Calculated properties

| formula | symmetry | system | theory | remark | result |
|---|---|---|---|---|---|
| Heusler Ag$_2$InLi | - | - | RPBE + Boltzmann transport with electron-phonon scattering | the same calculation in r2SCAN missed its lab check on Hall coefficients for a constant mean free path | ordinary Hall coefficient for ω$_{cτ}$ ≪ 1 at 295 K (R$_H$ < 0 for electrons) 0.585 ×10⁻¹⁰ m³/C; 295 K carrier Hall mobility (phonon scattering only) 6.5 cm²/(V s) |
| gas-phase dissociative ionization e⁻ + BH(OMe)2 → B(OMe)2 + H⁺ + 2 e⁻ | - | - | CCSD(T)//ωB97X-D3(BJ) | not checked against measurements | 0 K thermochemical limit for the reaction 18.17 eV |
| Ir(MeCp)(chd) adsorbed on Ir(111) precovered with 5.6 NH per nm² | - | 1.61 nm² cell, chd: 1,3-cyclohexadiene | RPBE//rev-vdW-DF2 | the same calculation in rev-vdW-DF2 missed its lab check on clean surfaces; the layer has a lower arrangement that the search missed; the search may have missed a lower arrangement of the layer; it binds differently on the clean surface | adsorption energy relative to that on the clean surface (positive = destabilized) -0.20 eV |
| InGaZnO4 | P2/m | Mn on Ga's site, Ga and Zn ordered in rows, charge 0, spin 2, about Cs symmetry, nucleus: Mn with 5 O at 1.90 to 1.97 Å, part of the defect and with the most spin | r²SCAN on HSE06 geometries | - | spin density integrated over the atom's Voronoi cell 3.713 electrons |
| aqueous-phase scission of the germanium–silicon bond in Ge(SiH$_3$)(OH)$_2$-SiH$_3$ (a molecular model for SiGe) by the F⁻ ion | - | 2 extra explicit H2O, [etchant] = 1 M, associative pathway | LC-ωPBE-D3(BJ)/SMD//B3LYP-D4 | this method missed its lab check | ΔG of the reactant complex vs. separated reactants (25 °C) 10.2 kJ/mol; ΔG‡(TS1) vs. separated reactants (Ge–F formation, 25 °C) 36.4 kJ/mol; ΔG(INT1, adduct) at 25 °C relative to separated reactants 32.6 kJ/mol; Gibbs free energy of TS2 (Ge–Si bond cleavage) relative to the separated reactants at 25 °C 126.0 kJ/mol; G$_{rel}$ of intermediate 2 after bond scission and attachment of a new group to the center (25 °C, reference: separated reactants) 119.8 kJ/mol; free energy of the H-transfer transition state TS3 relative to the isolated reactants at 25 °C 121.6 kJ/mol |
| amorphous oxide of In and Ga in the atomic ratio 1:2 | - | In atom (with a share of the trapped electrons; neighbours O at 2.01, 2.10 and 2.22 Å; nearest metal Ga at 2.49 Å; 2.19 Å from the defect) at an O vacancy (charge 0; the missing O was bonded to 1 In and 2 Ga; nearest metals Ga at 1.6 Å, Ga at 1.8 Å, In at 2.2 Å, Ga at 3.2 Å and Ga at 3.5 Å) | LAK ΔSCF on r²SCAN geometries | not checked against measurements; a learned potential made the glass | In 3d core-level binding energy shift relative to the In average in the defect-free film -0.32 eV |
| gaseous SiCl4(C2H4) | - | - | PBE0-D3(BJ) | - | d(Si-Cl), centre to ligand 2.023 Å; d(Si-C), centre to ligand 4.091 Å; q$_{IAO}$ of the central Si 1.13 e; q$_{Bader}$(Si), central atom 2.96 e |
| coincidence interface of tetragonal MoSi2(110) with Ta-terminated WC-type TaN(0001) | - | domain-matched at 4:9 surface unit cells, 0.1° twist, TaN carrying strains of 2.8% and 2.5% | r2SCAN | this method missed its lab check; an idealized interface | work of adhesion 4.58 J m-2 |
| initially bare monoclinic ZrO$_2$ (-111) surface after exchanging 0.8 O nm⁻² for 2 F apiece | - | 1.33 nm^2 surface supercell | HSE06//r²SCAN+rVV10 | - | change in vacuum level on surface modification, aligned to the potential in the slab interior 0.07 eV |
| β-Si3N4(0001) with 6.0 NH2 and 6.0 NH per nm² | - | B atom (bonded to 3 F, and to N of the surface) of intact adsorbed BF3, coverage 0.67 per nm² | HSE06 ΔSCF on r²SCAN+rVV10 geometries | not checked against measurements | B 1s binding energy shift relative to B bonded to 3 F in gas-phase BF$_3$ -5.34 eV |
| Ge$_4$SSe$_3$ | P-1, No. 2 | C-on-S substitution, ordered alloy, elemental reference states for all atomic chemical potentials | r²SCAN+rVV10 with HSE06 band edges | not checked against measurements | defect formation enthalpy with the Fermi energy at midgap 3.22 eV; equilibrium charge state for a mid-gap Fermi level -2 e |
| methyl-functionalized amorphous SiO$_2$ (model of SiOCH) with 2.8 Si-CH$_3$/nm² and 1.4 OH/nm² | - | hexafluoroacetylacetone (enol) adsorbed, simulation cell cross-section 1.45 nm² | optB88-vdW//r²SCAN+rVV10 | not checked against measurements; one patch of a glass that a learned potential made; the slab may have a lower form | E$_{ads}$ of the molecule (negative = bound) -1.03 eV |